DFT results

NaAgF2 in C2/m by hybrid DFT (HSE06) -> computed band gap E_g 3.7 eV
CoPtNi2 in P4mm, (110) slab, 5.5 Å film by hybrid DFT (HSE06) -> computed band gap E_g 0.0 eV